DFT-PBEsol predicts that rs-Al₀.₇₅Sc₀.₂₅N with 8.33 cation% Mg and 8.33 cation% Ti (fully relaxed, single Al₂₈Sc₁₂Ti₄Mg₄N₄₈ SQS) (remark: not checked against measurements) has a lattice constant a of 4.206 Å.
r²SCAN+rVV10 predicts that a C atom (in a molecule with no bond to the surface; bonded to 3 H and C) of intact adsorbed RuCpEt(CO)2 on (101) surface of α-cristobalite SiO₂ with a single-silanol density of 4.9 nm⁻² (adsorbed at an areal density of 0.61/nm²) has a shortest C–H bond length of 1.09 Å, a longest C–H bond length of 1.10 Å, a C-C bond distance of 1.52 Å and a z coordinate relative to the highest non-hydrogen atom of the slab without adsorbate of 5.6 Å.
transition-state theory on r²SCAN+rVV10 predicts that the etch step (*GeF)(*Si)2SiF + HF(g) → (*Si)2SiF2 + *GeHF (HF breaking the Si-Ge dimer bond) on Si₀.₅Ge₀.₅(100)-(2×1):F (one F per dimer atom) (scission of the 2.47 Å bond at the Si center initially coordinated by one F (1.60 Å), two Si (2.35, 2.36 Å) and one Ge (2.47 Å), 1.22 nm² cell) (remark: this method missed its lab check on barriers; one random arrangement of the alloy) has a log10 of the elementary-step rate constant in s⁻¹ from the adsorbed state at T = 25 °C of -9.9, a log10 of the elementary-step rate constant in s⁻¹ from the adsorbed state at T = 250 °C of -0.2 and a log10 of the elementary-step rate constant in s⁻¹ from the adsorbed state at T = 600 °C of 5.0.
DFT-r2SCAN predicts that Al-site Pd (Pd(Al)) in intermetallic Ni₂Al₃ [P-3m1] (most favorable crystallographically distinct site) has a net Bader charge of palladium of -1.13 e, a μ(Pd) of 0 μ_B, a V_rel of 1.4 Å3, a closest Pd-Ni contact of 2.54 Å and a closest Pd-Al contact of 2.60 Å.
RPBE on r²SCAN geometries gives Au in solid solution in trinickel silicide [Pm-3m] (chemical-potential range limited by precipitation of the pure elements or by vacancies forming spontaneously, without other compounds as competing phases) (remark: the same calculation in r2SCAN missed its lab check; this route is in doubt) an equilibrium Ea for Ni-vacancy-assisted diffusion from the ground-state site, Ni-rich of 2.41 eV and an activation energy for Ni-vacancy-mediated diffusion at equilibrium under Si-rich conditions, referenced to the most stable site of 1.63 eV.
RPBE-D3//r²SCAN+rVV10 predicts that F2 adsorbed on hydroxylated β-Ga2O3(010), with 5.8 terminal OH and 5.8 bridging OH per nm² (coverage 0.73 per nm², reacted: split into OHF (with OH from the surface, unbound) and F (on Ga), 1 F-F bond opened) (remark: not checked against measurements; other products may be lower) has an E_ads for reactive adsorption from the gas phase (negative if exothermic) of -2.23 eV.
HSE06 on r²SCAN geometries gives an In atom (bonded to 5 O at 2.07 to 2.18 Å) in amorphous In-Ga-Zn oxide (In:Ga:Zn = 3:1:1) (defect-free, quenched sample 6) (remark: such values missed their lab check, which had only other elements; a learned potential made the glass) a ¹¹⁵In C_Q of 122 MHz.
PBEsol on r²SCAN geometries predicts that an extra Ni atom in porous organosilicate glass (SiCOH) with two methyl groups to three Si (charge +1, mean over cells) (remark: not checked against measurements; the glass is a bond-switching model) has a migration barrier over 10 Å from the lowest-energy site of 0.94 eV.
DFT-r2SCAN predicts that the Si–Si complex (Si(Y)–Si(Y)) in cubic yttrium oxide (net charge +2, at the Y lattice position having 6 O atoms 2.25 to 2.33 Å away) (remark: such values missed their lab check) has an initial-state O 1s core-level binding-energy shift relative to the perfect crystal (single atom 1.5 Å from the defect center, lower value of the 2 inequivalent sites at that distance) of 0.66 eV, an O 1s BE shift vs. defect-free bulk in the initial-state approximation (single atom 1.5 Å from the defect centre, higher-valued of 2 environments at this distance) of 0.72 eV, an initial-state O 1s core-level binding energy shift relative to the pristine crystal, averaged over 2 atoms at 2.5 Å from the defect center (lower value of 2 inequivalent site types at that distance) of 1.00 eV, an O 1s BE shift vs. defect-free bulk in the initial-state approximation (single atom 2.5 Å from the defect centre, higher-valued of 2 environments at this distance) of 1.06 eV, an initial-state O 1s core-level shift ΔEB with respect to the perfect crystal for the atom at 2.6 Å from the defect centre of 1.24 eV and an initial-state O 1s core-level binding energy shift relative to pristine bulk for an atom 3.5 Å from the defect center (3rd highest value among 3 inequivalent site types at that distance) of -0.13 eV.
r²SCAN+rVV10 predicts that the band of the antisymmetric Si-N stretch of N bonded to Hf and two Si (one mode per cell) at the reacting site after the step N-H* + N-Hf(NH2)3* → (N)2Hf(NH2)2* + NH3 (earlier: HfCl4 binds at N-H and loses Cl as HCl, then NH3 replaces the grafted group's Cl with NH2, releasing HCl (three times)) on β-Si3N4(0001) with 6.0 NH2 and 6.0 NH per nm² (1.5 nm² cell) (remark: not checked against measurements; the product may have lower forms) has an IR intensity per cell with the field normal to the surface of 36 km/mol.
r²SCAN + transition-state theory predicts that an O vacancy holding one H in amorphous In-Ta oxide (In:Ta = 5:1) (mean over sites) (remark: a learned potential made the glass; not checked against measurements; in r2SCAN it would probably ionise first at some sites) has a common logarithm of the jump frequency in s⁻¹ for the lowest-barrier H migration step among metal cations, charge state +1, at 100 °C of -2.5, a common logarithm of the jump frequency in s⁻¹ for the lowest-barrier H migration step among metal cations, charge state +1, at 250 °C of 2.0 and a common logarithm of the jump frequency in s⁻¹ for the lowest-barrier H migration step among metal cations, charge state +1, at 400 °C of 4.5.
r²SCAN+rVV10 gives SiMe2(NMe2)2 adsorbed on bare InP(110) (coverage 0.68 per nm², intact) (remark: this method missed its lab check) an adsorption energy (negative if bound) of -1.22 eV.